Calculated properties

| compound | symmetry | system | method | remark | result |
|---|---|---|---|---|---|
| ordered Al0.75Ga0.25As | P-43m | - | PBE | doubtful | direction-averaged optical dielectric constant 10.72 |
| RbCd4As3 | R-3m | (11-20) surface, t_film = 8.9 Å | PBE | doubtful: it includes the strain energy of another functional's geometry | surface energy σ 0.39 J/m^2 |
| B19 WIr | Pmma | (001) surface, t_film = 14.6 Å | r2SCAN | - | electronic density of states near the Fermi level (within about 0.2 eV) 0.781 states/eV per atom |
| FeCo3PtNi3 | P-4m2 | - | PBEsol | - | volume per atom 11.1 A^3/atom |
| ordered Ba0.5Ca0.5Zr0.5Hf0.5O3 | F-43m | - | PBEsol | - | volume per atom 14.0 A^3/atom |
| CuAl2-type Ta2Ni | - | (101) surface, t_film = 7.7 Å | PBE | - | surface energy σ 2.70 J/m^2 |
| Ga2AsSb | P3m1 | neutral Sb-on-Ga antisite (next to 1 As and 3 Sb), 36-atom cell | LDA | - | calculated energy of the lowest unoccupied state relative to the highest occupied state 0.000 eV |
| MoB4 | Immm | (110) surface, t_film = 10.1 Å | PBEsol | - | electron work function 5.13 eV |